First-principles data

DFT-LDA run on monoclinic Mg₂Sb₂SeS₃I₂ [Cm] finished: electron effective mass = 0.31 m_0
r2SCAN meta-GGA run on monoclinic Rb₂LiIrI₄Br₂ [C2/m] finished: electron effective mass = 0.95 m_0
DFT (PBEsol) run on orthorhombic YLuInF₇ [Amm2] finished: electron effective mass = 0.98 m_0
HSE06 hybrid DFT run on trigonal TlInRuH₆ [P312] finished: electron effective mass = 0.52 m_0
DFT (PBEsol) run on orthorhombic KRbZnSe₂ [Ima2] finished: electron effective mass = 0.23 m_0
r2SCAN meta-GGA run on monoclinic Sr₄S₃O [C2/m] finished: electron effective mass = 0.66 m_0
MS-B86bl run on cubic Rb₂PoCl₆ [Fm3̄m] finished: electron effective mass = 0.91 m_0
r2SCAN meta-GGA run on rhombohedral NaLi₂O₃ [R32] finished: electron effective mass = 0.69 m_0
r2SCAN meta-GGA run on tetragonal Ga₄CO₄ [I4̄] finished: electron effective mass = 0.26 m_0
r2SCAN meta-GGA run on rhombohedral RbLaSeTe [R3m] finished: electron effective mass = 0.63 m_0
r2SCAN+rVV10 run on Sr3Ga2O6 [I4/mmm] finished: electron effective mass = 0.38 m_0
vdW-DF3-opt2 run on monoclinic PbCdSn₂Se₄ [C2/m] (remark: doubtful: the gap is so narrow that the bands may be inverted) finished: electron effective mass = 0.16 m_0
DFT (PBEsol) run on Cd2Zn3SSe4 [R3m] finished: electron effective mass = 0.08 m_0
r2SCAN meta-GGA run on tetragonal CaAg₂Se₂ [I4/mmm] finished: electron effective mass = 0.13 m_0
HSE06 hybrid DFT run on orthorhombic Rb₂TaNbS₆ [Imm2] finished: electron effective mass = 0.75 m_0
LMBJ run on rhombohedral SrCaAsI [R3m] finished: electron effective mass = 0.52 m_0
DFT (PBEsol) run on orthorhombic Ga₅As₄P [Imm2] finished: electron effective mass = 0.04 m_0
DFT (PBEsol) run on orthorhombic K₂PdS₂ [Cmc2₁] finished: electron effective mass = 0.74 m_0
r2SCAN+rVV10 run on rhombohedral B₃N₂As [R32] finished: electron effective mass = 0.86 m_0
DFT (PBEsol) run on KNaCdS2 [P2/c] finished: electron effective mass = 0.33 m_0
rSCAN run on Ba2RuTlO6 [Fm-3m] (remark: not the ground state; doubtful: the gap is so narrow that the bands may be inverted) finished: electron effective mass = 0.23 m_0
DFT-LDA run on rhombohedral Ag₆P₂O₆SeS [R3] finished: electron effective mass = 0.29 m_0
r2SCAN+rVV10 run on orthorhombic CdSnO₃ [Cmcm] finished: electron effective mass = 0.18 m_0
DFT (PBEsol) run on hexagonal NaCuSe [P6₃/mmc] (remark: doubtful: the gap is so narrow that the bands may be inverted) finished: electron effective mass = 0.05 m_0
DFT (PBEsol) run on rhombohedral B₆P [R3̄m], at 15 GPa finished: electron effective mass = 0.37 m_0
r2SCAN meta-GGA run on Rb2PdH6 [Fm-3m] finished: electron effective mass = 0.70 m_0
DFT-LDA run on tetragonal Cd₂Zn₂SeTe₃ [P4̄m2] finished: electron effective mass = 0.06 m_0
r2SCAN meta-GGA run on Li3AgCl4 [R3m] finished: electron effective mass = 0.70 m_0
DFT (PBEsol) run on orthorhombic Ca₄NAsTe [Cmcm] finished: electron effective mass = 0.30 m_0
DFT (PBEsol) run on orthorhombic GaAl₃P₃Sb [Amm2] finished: electron effective mass = 0.30 m_0
DFT (PBEsol) run on rhombohedral Ca₂CdWO₆ [R3] finished: electron effective mass = 1.13 m_0
r2SCAN meta-GGA run on PbCd5S6 [R3] finished: electron effective mass = 0.27 m_0